Computed values

Task: estimate the r2SCAN+D3(BJ) result for AlB₃N₄ (Imm2, no. 44) (at 1 GPa).
Answer: lattice parameter a 2.625 angstrom, length of lattice vector b 13.07 angstrom, c 4.681 angstrom, volumetric mass density 2.388 g/cm^3, average nearest-neighbour interatomic distance 1.492 angstrom and shortest bond length from Al to its first coordination sphere 1.649 angstrom

Q: What does PET-OMat-S (machine-learned potential) give for PrNi2Si2 (I4/mmm)?
A: The frequency of the lowest Γ-point optical mode (negative values denote imaginary frequencies) is 117.0 cm^-1.

As measured, BaTiO3 (Pm-3m) has a band gap of 3.41 eV (thermal gap from high-temperature equilibrium conductivity (above 600 C), conductivity minimum vs PO2).
Task: estimate the HSEsol result for cubic BaTiO3 (Pm-3m).
Answer: calculated Eg (direct) 3.179 eV

Q: What does DFT-LDA give for Fe₃Co (Cmmm, no. 65) (+3% uniaxial strain along [010], other dimensions held)?
A: The density of states within about 0.2 eV of the Fermi energy is 0.778 states/eV per atom, the average Fermi velocity is 3.315 10⁵ m/s, the DOS spin polarization near EF is -27.50 % and the largest atomic spin magnetic moment is 2.554 Bohr magnetons.

Task: estimate the DFT (PBEsol) result for NbHfO₄ (Cmmm, no. 65).
Answer: density of states within about 0.2 eV of the Fermi energy 0.487 states/eV per atom

Task: estimate the DFT (PBEsol) result for AgInCl₂ (R3̄m, no. 166) (remark: without LO-TO splitting).
Answer: highest phonon wavenumber at q = 0 (without LO–TO splitting) 186 cm^-1

Q: What does HSE06@PBE give for a two-dimensional structure of GeBiSbTe₄ (+1% biaxial strain in its plane) (remark: doubtful)?
A: The E_vac − E_VBM is 5.41 eV.

Task: estimate the DFT (PBEsol) result for La₂ScAlO₆ (P6̄m2, no. 187) (on the lattice of Y2ScAlO6).
Answer: average nearest-neighbour interatomic distance 1.977 angstrom and average nearest-neighbor distance at the 6-coordinate La site 2.294 angstrom

Task: estimate the DFT (PBEsol) result for Ba₂ZrHfO₆ (P4/mmm, no. 123).
Answer: calculated Eg (direct) 3.382 eV

Q: What does PET-OMAD-S (machine-learned potential) give for TiHfCN (Cm, no. 8) (+0.75% uniaxial strain along [010])?
A: The average volume per atom is 10.8 Å³/atom.

Task: estimate the DFT (PBE) result for MgCd₂Zn₃O₆ (C222, no. 21) (-0.5% biaxial strain in the (010) plane).
Answer: calculated bandgap 0.54 eV

Task: estimate the SevenNet-l3i5 (machine-learned potential) result for Au₃Ag₂In₂Sb₃ (Pm, no. 6) (remark: doubtful: it relaxed to a cell whose proportions differ from the given one's by over 8%).
Answer: E_form -0.02 eV atom⁻¹